Simulation summary

Crystal  System  Functional  Remark  Arrhenius activation energy of desorption of the gaseous product (250 °C) [eV]  Log10 of the prefactor of desorption of the gaseous product in s⁻¹ (250 °C)  Log10 of the rate constant of desorption of the gaseous product in s⁻¹ (250 °C)
a-SiO2 (4.1 OH/nm²)  reaction O-H* + Ru(acac)2(CO)2 → O-Ru(acac)(CO)2* + Hacac (Ru(acac)2(CO)2 = bis(acetylacetonato)dicarbonylruthenium), 1.45 nm² cell, gas at 10 Pa  transition-state theory on r2SCAN+rVV10  not checked against measurements; one patch of a glass that a learned potential made; the slab has a lower form  1.87  18.9  0.9